DFT results

With DFT-LDA, we obtain for the (001) surface of reidite (ZrSiO4) (I41/a) (8.0 Å film) (remark: doubtful: it includes the strain energy of another functional's geometry) a surface formation energy of 1.40 J/m^2.
With DFT (PBEsol), we obtain for neutral interstitial O (O_i) in monoclinic Sc3In2N5 (C2/m, #12) (30 atoms per supercell) a maximum atomic displacement in the host lattice of 0.500 Å.
With PBE+D3(BJ), we obtain for monoclinic In3GaSe4 (Pm, #6) a hole effective mass (harmonic mean over directions) of 0.114 mₑ, a Hill-averaged shear modulus GH of 15.96 GPa and an isotropic Young's modulus in the Voigt–Reuss–Hill (VRH) scheme of 40.23 GPa.
With DFT (PBEsol), we obtain for cubic Sr2PbHfO6 (Fm-3m, #225) an average volume per atom of 14.4 Å3/atom.